- LiF(100), ligand transfer F* + HBr → Br* + HF, which hands Br to a top Li atom (originally bonded to 5 F), 1.18 nm² surface cell: r²SCAN+rVV10 ZPE correction to E_ads before reaction 0.04 eV, change in zero-point energy from the separated reactants to the separated products 0.05 eV
- 2×1-reconstructed Si(001) with rebonded SB steps, otherwise H-terminated, reaction B2H6(g) → BH3* + BH3(g) (dissociative adsorption) at two neighbouring rebonded atoms at a step's foot (bare Ge and bare Ge), 4.73 nm² surface cell: r²SCAN+rVV10 ZPE(adsorbed state before reaction) − ZPE(separated reactants) 0.01 eV, zero-point correction to ΔE_rxn, from the separated reactants to the separated products -0.25 eV
- Si(111) with a monolayer of H (one on each outermost Si atom), etch step (*Si)GeBr3 + Br2(g) → *SiBr + GeBr4(g) (Br2 breaking the last Ge-Si back bond), 1.15 nm² surface cell: r²SCAN+rVV10 ΔE_ZPE of adsorption into the pre-reaction state 0.01 eV, change in zero-point energy from isolated reactants to isolated products 0.02 eV